DFT results

As measured, Ta3N5 (Cmcm) has a density of 9.85 g/cm³. Calculations on Ta3N5 (Cmcm) with r²SCAN yield a ρ of 9.95 g cm⁻³, a decomposition energy ΔEd (compound minus competing phases) of -114 meV atom⁻¹ and an energy of cohesion of 7.25 eV atom⁻¹.